compound; case; functional; remark; result
Ru(CH3)* → Ru* + CH3* on the Ru(0001) surface; -; rev-vdW-DF2; this method missed its lab check; intrinsic activation energy of the surface step, from the adsorbed reactant 0.56 eV
*MoO2Cl2 → *MoO2Cl + *Cl over Mo(110); -; optB88-vdW//rev-vdW-DF2; "the same calculation in rev-vdW-DF2 missed its lab check; it probably has a faster way to split"; "intrinsic activation energy of the surface step, from the adsorbed reactant 0.47 eV; transition-state energy relative to the gas-phase reactant -4.47 eV"
decomposition of surface-bound CH3OH to surface-bound CH2OH and H on Rh(111) with 6.0 coadsorbed Cl atoms per nm²; surface cell area 1.01 nm²; rev-vdW-DF2; this method missed its lab check on clean surfaces' barriers; "intrinsic activation energy of the surface step, from the adsorbed reactant 0.82 eV; reverse activation barrier from the separately adsorbed products 0.64 eV; transition-state destabilisation relative to the clean surface, both energies referenced to the gas (positive = less stable) 0.04 eV"
decomposition of surface-bound SiFCH3 to surface-bound CH3 and SiF on silicon-terminated tetragonal MoSi2(112); -; optB88-vdW//rev-vdW-DF2; the same calculation in rev-vdW-DF2 missed its lab check; intrinsic activation energy of the surface step, from the adsorbed reactant 1.27 eV